Computed values

H_i near the a-HfO2/a-InGa3Zn2O8 interface, 6.0 Å into the amorphous HfO2 from interface 2, bonded to 1 O at charge +1, bonded to 2 Hf at charge -1, Fermi level at the VBM of amorphous InGa3Zn2O8, against H2 molecules | r²SCAN (remark: one site in one model; not checked against measurements) | formation energy, charge state 0: 2.17 eV | formation energy, charge state -1: 3.10 eV
cyclo[CCH(O)CH2CH2CHCH] adsorbed on Ru(10-11) | optB88-vdW//rev-vdW-DF2 (remark: the same calculation in rev-vdW-DF2 missed its lab check) | ΔEf (vs. H2O(g), CH4(g), H2(g)): 4.53 eV
F interstitial in 4:1:1 (In:Ga:Zn) amorphous In-Ga-Zn oxide, at a site where it rests at charge -1 as a fluoride ion, with F bonded to In at 2.18 Å, In at 2.20 Å, Zn at 2.23 Å, Fermi level at the conduction band minimum, against ½F2 | HISS (remark: a learned potential made the glass; not checked against measurements; one site in one model) | formation energy of the defect in the -1 charge state: -3.87 eV
O-site Cl in amorphous Ga-Zn mixed oxide ([Ga]:[Zn] = 2:1), at an O site originally bonded to Ga at 1.84 Å, Ga at 1.88 Å, Zn at 1.96 Å, Fermi level at the conduction band minimum, against ½Cl2 and ½O2 | r²SCAN (remark: a learned potential made the glass; not checked against measurements; one site in one model; includes a lasting rearrangement of the glass) | formation energy of the defect in the -1 charge state: 2.99 eV